Crystal  Symmetry  System  Method  Remark  Result
Zn₂GaAsO₆  C2/c  -  r2SCAN  without LO-TO splitting  highest zone-center phonon frequency 749 cm⁻¹
AgBiMo₄O₁₄  I4  mobile electrons  HSE06+SOC  -  Seebeck coefficient at 300 K (doping 1e+18 per cm³) -642 μV/K; Seebeck coefficient at 300 K (doping 1e+19 per cm³) -444 μV/K; Seebeck coefficient at 300 K (doping 1e+20 per cm³) -249 μV/K; Seebeck coefficient at 300 K (doping 1e+21 per cm³) -75 μV/K
LaAlSi2  P-3m1  -  r2SCAN  -  highest phonon frequency 379 cm-1; mean phonon frequency 222 cm-1; Debye temperature of the mean phonon frequency 426 K; widest phonon gap 0 cm-1; zero point energy 41.3 meV/atom; isochoric specific heat at 298 K 0.402 J/(g K)
NaLi₃Si₆  Pnma  mobile electrons  HSE06+SOC  -  Seebeck coefficient at 600 K (doping 1e+18 per cm³) -201 μV/K; Seebeck coefficient at 600 K (doping 1e+19 per cm³) -447 μV/K; Seebeck coefficient at 600 K (doping 1e+20 per cm³) -266 μV/K; Seebeck coefficient at 600 K (doping 1e+21 per cm³) -85 μV/K